Computed values

[RPBE//rev-vdW-DF2] NO adsorbed on Mo(321), 1.11 nm² surface supercell: E_ads per adsorbate at 5.4 nm⁻² (average, negative = bound) = -2.89 eV, E_ads per adsorbate at 9.0 nm⁻² (average, negative = bound) = -2.64 eV, E_ads per adsorbate at 10.8 nm⁻² (average, negative = bound) = -2.59 eV, E_ads per adsorbate at 16.2 nm⁻² (average, negative = bound) = -1.82 eV
[hybrid DFT (HSE06)] 4H-SiC (space group P63mc), interstitial C next to interstitial O, 4H polytype, charge +1, spin 1/2, about Cs symmetry, nucleus: Si with 4 C at 1.86 to 1.88 Å, 2.76 Å from the atom with the most spin, mean of 2 alike (remark: the isotropic part lacks core polarization): smallest-magnitude principal value of the ²⁹Si hyperfine tensor = -86.2 MHz, median-magnitude eigenvalue of A(²⁹Si) = -86.8 MHz, ²⁹Si principal hyperfine coupling constant of largest magnitude = -106 MHz
[r²SCAN+rVV10//rev-vdW-DF2] CH2NC adsorbed on Al/Co-terminated CoAl(110) (remark: the same calculation in rev-vdW-DF2 missed its lab check; the slab's lower magnetic state isn't used): reaction energy to form it from the gases CH4, NH3 and H2 = 3.20 eV
[r²SCAN on HSE06 geometries] beta-Ga2O3 (space group C2/m), V_Ga, charge +2, spin 3/2, on the Ga site with 4 O at a mean 1.84 Å, about C1 symmetry, nucleus: Ga with 6 O at 1.90 to 2.11 Å, 1.98 Å from the atom with the most spin (remark: a lower, rearranged state exists; the state is in doubt; the ground state is unsure; the isotropic part lacks core polarization; in a test radical the isotropic part was over 25% off the all-electron value): A_iso(⁶⁹Ga) = -28.8 MHz, ⁶⁹Ga anisotropic hyperfine parameter b (A∥ = a + 2b) = -0.43 MHz
[LAK on r²SCAN geometries] Si (Fd-3m) with Ga on 0.463% of the Si sites (2.3×10²⁰ cm⁻³), periodic array of neutral dopants, at the undoped r2SCAN lattice, no spin-orbit coupling (remark: the same calculation in HSE06 missed its lab check): optical effective mass of the undoped host at the same hole concentration in the rigid-band approximation = 0.349 m_0, unscreened Drude plasma frequency of the pure host with equivalent rigid-band hole doping = 0.953 eV
[r²SCAN+rVV10] bulk tetragonal (P42/nmc) HfO2, clamped to the polar phase's lattice in its (100) plane, pseudocubic indices, fourfold axis in the plane along the polar phase's long axis (remark: not checked against measurements): edge a of its 12-atom cell = 5.221 Å, edge b of its 12-atom cell = 5.012 Å, edge c of its 12-atom cell = 5.038 Å
[rev-vdW-DF2] SiI adsorbed on the (131) surface of C54-phase TiSi2 with mixed Si/Ti termination (lattice parameters a < b < c) (remark: the surface itself rearranges; some starts fell apart, so it may be short-lived): q_Bader(ads) = -0.45 e, adsorption-induced work function shift Δφ for a surface area of 1.11 nm² per adsorbate = 0.17 eV, top harmonic vibrational frequency of the adsorbed species = 312 cm^-1
[DFT (r2SCAN)] CuAl2 (space group I4/mcm), interstitial C paired with interstitial H, structure: θ phase, supercell size: 96 sites: C–H interatomic distance (most energetically favourable geometry identified) = 2.95 Å
[rev-vdW-DF2] Ru at the Cu(111)/bilayer graphene coincidence interface, solute coverage of one atom per 0.66 nm², surface unit cells matched 12:13, relative rotation 16.1°, -1.5% and -1.5% strain on graphene (remark: the same calculation in r2SCAN missed its lab check; an idealized interface, with no sites tried inside the graphene): change in ideal work of separation per segregant atom, Rice-Wang thermodynamic model, segregant on the Cu fracture surface (negative if embrittling) = 0.01 eV
[transition-state theory on rev-vdW-DF2//r²SCAN+rVV10] AlN(0001) with every outermost Al singly capped (NH2:NH3 = 3:1), etch step *Al + *NH2 + HCl(g) + H2O(g) → *Al-Cl + H2O(g) + NH3(g) (HCl turning NH2 into NH3, with H2O as the proton's relay), surface unit cell of 1.00 nm² (remark: not checked against measurements; the polar slab has an unscreened field): log10(k/s⁻¹) from an intermediate at 25 °C = -7.7, log10(k/s⁻¹) from an intermediate at 250 °C = 1.5, log10(k/s⁻¹) from an intermediate at 600 °C = 6.4
[r²SCAN+rVV10] uncovered (0001) face of ruthenium, band of the twist of NH2 bonded to N and Ru (mixed with the rock of NH2 bonded to N and Ru; one mode per cell) at the reacting site after the step N2H4 → NHNH2* + H* (N2H4 dissociates at a bond to H), 1.0 nm² supercell (remark: not checked against measurements; the product may have lower forms): out-of-plane IR intensity per cell = 0.0 km/mol
[r²SCAN-D4/SMD//B3LYP-D4] breaking of the Ga-N bond in a cluster model of GaN, Ga(OH)2(H2O)-NHGa(OH)2(H2O), on reaction with Cl⁻ in the aqueous phase, 3 additional explicit water molecules, 1 M etchant, pathway in which the metal first binds the incoming group (remark: this method missed its lab check; the change with temperature is unreliable; the metal has fewer neighbors than in many solids, so may react far more easily than its film; the metal may hold too few waters; ωB97M-V's barriers on metals are below measured ones; forms with a further bridge, which can be much lower, were left out): log10(k_Eyring/s⁻¹) per bond at 80 °C with 1 mol/L etchant = 5.0
[DFT (r2SCAN)] a-InGaZnO (In:Ga:Zn = 2:1:1), O atom (bonded to 2 In, 1 Ga and 1 Zn; 2.63 Å from the defect) at an O vacancy (charge +2; the missing O was bonded to 2 In and 2 Ga; nearest metals In at 2.2 Å, In at 2.5 Å, Ga at 2.5 Å, Ga at 2.6 Å and In at 3.0 Å) (remark: such values missed their lab check; a learned potential made the glass; includes a lasting rearrangement of the glass): ¹⁷O quadrupolar coupling constant C_Q = -3.60 MHz, asymmetry parameter η of the electric field gradient tensor = 0.51
[RPBE//rev-vdW-DF2] SiN_ads → N_ads + Si_ads on the (111) surface of rhodium (remark: not checked against measurements): energy of reaction with all species adsorbed separately = -0.48 eV
[r²SCAN-D4/SMD//B3LYP-D4] reaction of H3O⁺(aq) with the low-k SiOCH model cluster Si(OSiH3)2(OH)-CH3 that hydrolyzes the Si–C bond, 3 additional explicit water molecules, 1 M etchant, dissociative pathway (remark: this method missed its lab check; probably too high, as the hydronium must stay beside the bond): ΔG_RC relative to isolated reactants (T = 25 °C) = 32.7 kJ/mol, Gibbs energy of the first transition state relative to the separated reactants (Si-C breaks and 3 H transfers, 25 °C) = 177.8 kJ/mol, Gibbs energy of the first intermediate relative to the separated reactants (with the bond broken and nothing in its place, 25 °C) = 169.5 kJ/mol, Gibbs energy of the second intermediate relative to the separated reactants (with the bond whole, 25 °C) = 177.2 kJ/mol, relative free energy of the product complex (PC) at 25 °C, with the sum of the isolated reactants set to zero = -51.2 kJ/mol
[r²SCAN+rVV10] Si0.5Ge0.5(100)(2×1) surface with one hydrogen atom bonded to each end of every dimer, surface Si atom (bonded to Si and Ge, and to 2 F of the adsorbate; level with the adsorbate-free surface's top heavy atom) beside reacted SF6 (split into F4S (with no bond to the surface) and 2 × F (on Si)), adsorption density 0.82 nm⁻² (remark: one random arrangement of the alloy; other products may be lower): r(Si-Si) = 2.34 Å, bond distance R(Si–Ge) = 2.38 Å, shortest Si–F bond length to the adsorbate = 1.60 Å, d_max(Si–F) to the adsorbate = 1.61 Å
[DFT (r2SCAN)] beta-Si3N4 (space group P63/m), Ge on Si's site, charge -2 (remark: such values missed their lab check): N 1s ΔBE (initial state, defective minus perfect crystal, 3-atom average at 1.7 Å from the defect center) = -1.77 eV, N 1s XPS binding energy shift from the pristine host (initial-state approximation, one atom 2.6 Å away from the defect center) = -3.39 eV, initial-state Si 2p core-level binding energy shift relative to the pristine crystal, averaged over 4 atoms at 2.9 Å from the defect center (lower value of 2 inequivalent site types at that distance) = -1.19 eV, silicon 2p initial-state chemical shift in binding energy, referenced to the perfect lattice and averaged over the 2 atoms in the higher-valued of 2 distinct sets lying 2.9 Å from the centre of the defect = -1.13 eV, N 1s XPS binding energy shift from the pristine host (initial-state approximation, one atom 2.9 Å away from the defect center) = -0.85 eV, Si 2p XPS binding energy shift from the pristine host (initial-state approximation, one atom 3.6 Å away from the defect center) = -1.88 eV
[PBE0-D3(BJ)//ωB97X-D3(BJ)] the gas-phase dissociative ionization e⁻ + Al(SiMe3)Cl2 → AlCl2 + SiMe3⁺ + 2 e⁻ (remark: not checked against measurements): E_th (thermochemical, 0 K) = 9.23 eV
[BEEF-vdW on rev-vdW-DF2 geometries] α-cristobalite SiO2(101) slab with a single-silanol surface coverage of 4.9 per nm², ordered monolayer of the aminosilane C22H49NSi (O-H* + R-SiMe2(NMe2) → O-SiMe2R* + HNMe2, R = octadecyl), 2.45 molecules/nm², 2 per cell (remark: not checked against measurements): energy of reaction per attached molecule starting from the unfunctionalised substrate and the gas (negative if downhill) = -1.91 eV
[DFT (r2SCAN)] hexagonal La2O3 (space group P-3m1), C on La's site, in its lowest form at each charge (remark: not checked against measurements): min eig(P_ij), elastic dipole tensor, q = +1, E_F − E_VBM = 0 (positive for expansion) = -6.2 eV, median eigenvalue of P_ij for q = +1 and E_F = E_v (positive = lattice expansion) = -6.2 eV, largest principal value of the elastic dipole tensor in charge state +1 with the Fermi level at the VBM (positive for lattice expansion) = 7.3 eV
[r²SCAN-D4//ωB97X-D3(BJ)] gaseous HfCp2(NH2)2, name: diamidobis(cyclopentadienyl)hafnium (remark: not checked against measurements; more diffuse functions might bind the anion more; the ion is at best metastable): EA_ad = -0.57 eV, VDE of the anion = 0.22 eV
[B3LYP-D4/C-PCM with 12 explicit outer waters] [Ru(HS)(H2O)5]²⁺ dissolved in water, octahedral, doublet; ligand, in any protonation state: sulfide: mean bond length from Ru to HS = 2.265 Å, ⟨r(Ru–OH2)⟩ = 2.108 Å, total number of HBs donated to the outer solvating waters = 10, number of solute–outer water hydrogen bonds with the solute as acceptor = 2
[DFT-PBEsol] Hf0.5Zr0.5O2:Ge (6.25 cat%) in the monoclinic P21/c phase, Hf15Zr15Ge2O64 SQS supercell, one configuration, matched to the polar phase's (001) plane at -1% biaxial strain, own lowest-energy orientation (remark: not checked against measurements): ΔE relative to the polar Pca2_1 film = -41.1 meV per formula unit
[TASK on r²SCAN+rVV10 geometries] 2H-MoS2:As (P63/mmc, [As] = 7.7×10²⁰ cm⁻³, 2.08% of S sites), periodically doped bulk layered solid, neutral dopants, cell held at the pristine r2SCAN+rVV10 size and shape, no spin-orbit interaction (remark: the same calculation in HSE06 missed its lab check; the band edge that is followed isn't the host's outermost in this method): theoretical band gap change of the undoped host at the same hole concentration in a jellium background = 0.007 eV
[hybrid DFT (HSE06)] W-site Nb in free-standing 2H-WS2 single layer: charge state with the lowest formation energy at midgap E_F = -1 e, stable charge state, max. = 0.00 e, smallest stable q (signed) = -1 e
[DFT (r2SCAN)] β1-Ni3Si (remark: not checked against measurements): ρ₀λ product (constant mean free path approximation) = 24.1 ×10⁻¹⁶ Ω m²
[RPBE] RuAl (space group Pm-3m), fully relaxed (112)[-1-11] shear deformation: Cauchy shear stress at 21% shear strain = 14.5 GPa
[rev-vdW-DF2//r²SCAN+rVV10] Cl-covered Si(001)-2×1 with rebonded SB steps, reaction GeH4(g) + Cl* → H* + GeH3Cl(g) (exchange with a surface group; the two bonds swap partners) at a surface Si atom that is rebonded to a step, 4.73 nm² cell (remark: not checked against measurements): adsorption energy of the reactant before it reacts (negative values mean binding) = -0.23 eV, reaction energy ΔE, separated reactants → separated products = 0.25 eV, reaction energy to the adsorbed product state, referenced to the separated reactants, before desorption = 0.12 eV, product desorption energy = 0.12 eV
[hybrid DFT (HSE06)] tetragonal PbTiO3 (space group P4mm), Ge_Ti, Δμ_i = 0 for all elements, relative to the elemental phases (remark: a hybrid suits this metal reservoir poorly; not checked against measurements): formation energy ΔE_f with the Fermi level at the center of the bandgap = 5.07 eV, ground-state defect charge for E_F − E_V = E_g/2 = 0.00 e, formation energy (charge 0, Fermi level at VBM) = 5.07 eV
[DFT (r2SCAN)] amorphous InGaZnO4, Ga atom (with a share of the trapped electrons; neighbours O at 1.89, 1.93 and 1.93 Å; nearest metal In at 2.64 Å; 3.13 Å from the defect) at interstitial H (charge -1; as a hydroxyl; nearest metals Ga at 2.4 Å, Zn at 2.6 Å, In at 2.8 Å, Ga at 3.1 Å and Zn at 3.3 Å) (remark: a learned potential made the glass; metals trap two of the electrons, and in HSE06 such forms are almost never as stable as charge +1; includes a lasting rearrangement of the glass): gain ΔN_s in sphere-integrated s-state occupation, referenced to the same atom in the defect-free system = 0.09
[RPBE] a single Cu adatom at a close-packed step of Ta(110) (remark: the same calculation in r2SCAN+rVV10 missed its lab check on metal adatoms): adatom adsorption energy at the lower step edge, referenced to the isolated atom (negative if bound) = -3.505 eV
[r²SCAN ΔSCF] amorphous In2O3, metal with a share of the trapped electrons at interstitial H (charge -1; with two electrons trapped on metals) (remark: not checked against measurements; a learned potential made the glass; without the cell's charged background, about 0.2 eV higher per unit of positive charge; most sites may ionize in a larger cell; some sites aren't minima in HSE06; most sites include a lasting rearrangement of the glass; most sites are probably less stable than at charge +1): In 3d core-level shift (CLS) averaged over 29 In sites and referenced to the mean In binding energy in the defect-free film = -0.31 eV, minimum In 3d core-level shift (CLS) across 29 In sites, referenced to the mean In binding energy in the defect-free film = -0.74 eV, ΔBE(In 3d) relative to the In mean in the defect-free film (max of 29 In sites) = 0.07 eV, site-averaged In 3d CLS in 3-fold oxygen coordination (4 sites, site BE minus mean In BE in the defect-free film) = -0.36 eV, site-averaged In 3d CLS in 4-fold oxygen coordination (20 sites, site BE minus mean In BE in the defect-free film) = -0.29 eV, site-averaged In 3d CLS in 5-fold oxygen coordination (5 sites, site BE minus mean In BE in the defect-free film) = -0.35 eV